{"formula": "F-terminated amorphous HfO2 (6.7 F nm⁻²)", "case": "reaction Ru(dmbd)(CO)3 → Ru(dmbd)(CO)2* + CO (Ru(dmbd)(CO)3 = tricarbonyl(2,3-dimethylbutadiene)ruthenium), 10 Pa gas pressure, 1.19 nm² cell", "xc": "transition-state theory on ωB97M-V//r²SCAN+rVV10", "remark": "r2SCAN+rVV10 missed its lab check on sticking probabilities; one patch of a glass that a learned potential made; the slab has a lower form", "log10 of the net turnover frequency in s⁻¹ at 150 °C, neglecting competing reactions": -3.1, "log10 of the net turnover frequency in s⁻¹ at 250 °C, neglecting competing reactions": -2.9, "log10 of the net turnover frequency in s⁻¹ at 350 °C, neglecting competing reactions": -2.7, "log10 of the net turnover frequency in s⁻¹ at 450 °C, neglecting competing reactions": -2.5}